DFT results

Formula & Space group & Method & Photon-energy span of the hyperbolic band [eV] & CIE 1976 a,b chroma & CIE 1976 lightness (L*) & CIE a* & b* color value (+ yellow, − blue) & Smallest principal plasma frequency ħω_p [eV] \\
\hline
Sc3NbO & Pm-3m, No. 221 & r²SCAN & 0.00 & 4 & 78 & -4 & -1 & 3.73 \\
Mn3FeAl4 & P4/mmm, No. 123 & r²SCAN & 0.00 & 4 & 76 & 2 & 3 & 3.25 \\